r2SCAN+D3(BJ) predicts that Cd substituting for Ag in AgAuGa2Se4 (I-4) (1 in 5) has a substitutional energy of 0.12 eV.
optB86b-vdW gives a silver-for-zinc substitution (AgZn) in wurtzite ZnTe (1 in 18) (remark: doubtful: it includes the strain energy of another functional's geometry) a substitutional energy of 1.25 eV.
HSE06 gives a titanium-for-scandium substitution (TiSc) in Sc2S2Se (No. 71) (1 in 18) a substitutional energy of 1.63 eV.
PET-OMat-S+D3(BJ) (machine-learned potential) predicts that a tungsten-for-copper substitution (WCu) (site 2 of 2) in Cu2ZnGeTe4 (No. 82) (1 in 8) has a substitutional energy of 3.01 eV.
PET-OMAD-S (machine-learned potential) gives an antimony-for-aluminum substitution (SbAl) (site 1 of 3) in orthorhombic MnAl6 (1 in 24) a substitutional energy of 0.78 eV.
GGA-PBEsol predicts that a mercury-for-indium substitution (HgIn) in ZnIn2 (No. 225) (1 in 16) has a substitutional energy of -0.06 eV.
r²SCAN gives Sb substituting for Ge (4-fold site) in BaIrGe3 (I4mm) (1 in 15) a substitutional energy of -0.11 eV.
GGA-PBEsol gives an oxygen-for-sulfur substitution (OS) in stannite Cu2ZnGeS4 (No. 121) (1 in 16) a substitutional energy of -0.59 eV.